| Formula | Symmetry | Functional | Energy offset between the first and second valence bands [eV] |
|---|---|---|---|
| monoclinic C12H8Br2N2O2Ru | Pc, #7 | r2SCAN+rVV10 | 0.05 |
| monoclinic YAgRb2Cl6 | P21/c, #14 | r2SCAN+rVV10 | 0.00 |
| C4H12N4O6 | C2/c | r2SCAN+rVV10 | 0.00 |
| rhombohedral Pm3Nd5N8 | R-3m, #166 | r2SCAN | 0.00 |
| Sr5Cu2N4 | P4/ncc | r2SCAN | 0.00 |
| trigonal calcium metavanadate | P-31m, #162 | r2SCAN | 0.03 |
| rhombohedral LaRbSeS | R3m, #160 | r2SCAN+rVV10 | 0.00 |
| C26H40P2 | P-1 | r2SCAN+rVV10 | 0.05 |
| rhombohedral BiAgY4S8 | R3m, #160 | r2SCAN+rVV10 | 0.29 |
| tetragonal InK3Br4 | I4/mmm, #139 | r2SCAN+rVV10 | 2.40 |
| monoclinic C3H9N9O2 | P21, #4 | r2SCAN+rVV10 | 0.00 |
| orthorhombic Rb2PH | Pnma, #62 | r2SCAN+rVV10 | 0.00 |
| trigonal Cr2ScTlO8 | P-3m1, #164 | r2SCAN | 0.08 |
| monoclinic C17H17O5P | P21, #4 | r2SCAN+rVV10 | 0.25 |
| triclinic C6H5NO5S | P-1, #2 | r2SCAN+rVV10 | 0.00 |
| tetragonal Pb2Rb3Br2Cl5 | I4/mmm, #139 | r2SCAN+rVV10 | 0.34 |
| monoclinic SiH3I | P21/c, #14 | r2SCAN+rVV10 | 0.00 |
| trigonal Zn2Rb3CsH8 | P-3m1, #164 | r2SCAN | 0.09 |
| CaTe3O8 | C2/c | r2SCAN | 0.00 |
| monoclinic PaK5O5 | C2/m, #12 | r2SCAN | 0.01 |
| monoclinic Nb2Sr4O9 | C2/c, #15 | r2SCAN | 0.00 |
| Cs2KSb2Cl9 | P-3m1 | r2SCAN+rVV10 | 1.90 |
| trigonal MgYTlCl6 | P-31c, #163 | r2SCAN+rVV10 | 0.48 |
| triclinic C15H13N5O | P-1, #2 | r2SCAN+rVV10 | 0.01 |
| tetragonal barium indate | I-42m, #121 | r2SCAN | 0.34 |
| monoclinic Y2TmCs3Te6 | C2/m, #12 | r2SCAN+rVV10 | 0.00 |
| monoclinic Mo2InO7F | P2/c, #13 | r2SCAN | 0.00 |
| hexagonal BaZnBO3F | P-6, #174 | r2SCAN | 0.67 |
| monoclinic C8H17BrN2 | P21, #4 | r2SCAN+rVV10 | 0.00 |
| monoclinic PrLa2K3S6 | C2/m, #12 | r2SCAN+rVV10 | 0.00 |
| orthorhombic NbBaKS4 | Pnma, #62 | r2SCAN+rVV10 | 0.00 |
| monoclinic Na2TiB2O6 | C2/m, #12 | r2SCAN | 0.12 |